DFT results

r²SCAN run on Ag9Li4Te2 (P-3, trigonal), neutral vacant lithium site, Li-rich chemical potentials finished: formation energy E_f = 0.97 eV
r2SCANh run on SnHf22UO24N16 (P1, triclinic) finished: ρ = 9.03 g/cm^3
r²SCAN run on RuY2Si (Amm2, orthorhombic) finished: ρ = 5.81 g/cm^3, E_compound − E_competing phases = 53 meV per atom, cohesive energy (E_coh) = 5.46 eV/atom, Fermi-level density of states = 0.54 per eV per atom
r²SCAN run on Al2GaCuNi2 (P-3m1, trigonal) finished: bulk modulus B = 164 GPa